Computed values

| crystal | symmetry | system | functional | result |
|---|---|---|---|---|
| platinum (Pt) | #166 | +1% biaxial strain in the (0001) plane | optB88-vdW | N(E) within ~0.2 eV of EF 1.913 states/eV per atom; Fermi-surface average of vF 3.328 10⁵ m/s |
| Fe6InGe | #123 | - | DFT-PBEsol | N(E) within ~0.2 eV of EF 0.536 states/eV per atom; electron spin polarization in an energy window around EF -64.09 %; maximum site-projected spin moment 2.366 μB |
| TiSeTe | #11 | - | MS0 | N(E) within ~0.2 eV of EF 0.287 states/eV per atom |
| Ca2Au2Ga3Al | #8 | at 4 GPa | DFT-PBEsol | N(E) within ~0.2 eV of EF 0.301 states/eV per atom |
| Hf2PdNi3Al2 | P3m1 | - | DFT-HSE06 | N(E) within ~0.2 eV of EF 0.443 states/eV per atom |
| V2IrNi2Si4 | #156 | -2% uniaxial strain along [0001] | DFT-PBEsol | N(E) within ~0.2 eV of EF 0.562 states/eV per atom; electron spin polarization in an energy window around EF 30.29 %; maximum site-projected spin moment 0.637 μB; strain energy Es 3.722 meV per atom; longitudinal stress in uniaxial tension (+) or compression (−) -4.015 GPa |
| ZnGeN2 | R-3m | - | rSCAN | N(E) within ~0.2 eV of EF 0.126 states/eV per atom |
| Ba2CoPO6 | #225 | - | DFT-PBEsol | N(E) within ~0.2 eV of EF 0.420 states/eV per atom; electron spin polarization in an energy window around EF -99.96 %; maximum site-projected spin moment 2.768 μB |
| ZrHf4Co | #123 | +1.2% uniaxial strain along [001] | r2SCAN+SOC | N(E) within ~0.2 eV of EF 1.055 states/eV per atom |
| TiPtTe4 | #10 | at 1 GPa | r2SCAN+D3(BJ) | N(E) within ~0.2 eV of EF 0.516 states/eV per atom |
| SrVB4 | #191 | on the lattice of SrTiB4 | DFT-PBEsol | N(E) within ~0.2 eV of EF 0.408 states/eV per atom |
| cubic perovskite SrNbO3 | #221 | +1.6% biaxial strain in the (111) plane | LAK | N(E) within ~0.2 eV of EF 0.252 states/eV per atom |
| Y2SiSe | #166 | - | TM | N(E) within ~0.2 eV of EF 0.248 states/eV per atom; Fermi-surface average of vF 4.627 10⁵ m/s |
| cubic Laves phase CaPt2 | - | - | DFT-PBEsol | N(E) within ~0.2 eV of EF 0.719 states/eV per atom |
| MoSn2S2Se4 | #156 | at 4.5 GPa | r2SCAN+rVV10 | N(E) within ~0.2 eV of EF 0.153 states/eV per atom |
| CdSnSeTe | I-4m2 | on the lattice of SnPbSeTe | DFT-PBEsol | N(E) within ~0.2 eV of EF 0.237 states/eV per atom |
| Hf3MoN3 | R3m | at 1.5 GPa | DFT-PBEsol | N(E) within ~0.2 eV of EF 0.745 states/eV per atom |
| zinc-blende Sn0.5Ge0.5 | - | - | vdW-DF2 | N(E) within ~0.2 eV of EF 0.141 states/eV per atom; GH 21.70 GPa; elastic constant C44 26.96 GPa; speed of sound (shear waves, polycrystal) 2.152 km s⁻¹; θD^el 219.3 K |
| Ag7Cu | P4/mmm | -1% biaxial strain in the (110) plane | DFT-r2SCAN | N(E) within ~0.2 eV of EF 0.263 states/eV per atom; strain energy Es 1.275 meV per atom; average in-plane stress (σxx + σyy)/2 (tensile > 0) -1.300 GPa |
| Zr2VN3 | #71 | -0.5% uniaxial strain along [100] | DFT-r2SCAN | N(E) within ~0.2 eV of EF 0.341 states/eV per atom; electron spin polarization in an energy window around EF 29.66 %; maximum site-projected spin moment 1.918 μB |
| MgZnSiAl2 | #107 | - | DFT-HSE06 | N(E) within ~0.2 eV of EF 0.267 states/eV per atom |
| A15 V3Ir | Pm-3n | - | LDA (VWN) | N(E) within ~0.2 eV of EF 0.687 states/eV per atom |
| YNi2P2 | P4/nmm | - | DFT-PBEsol | N(E) within ~0.2 eV of EF 0.331 states/eV per atom |
| SnGe2 | P6222 | - | DFT-PBEsol | N(E) within ~0.2 eV of EF 0.464 states/eV per atom |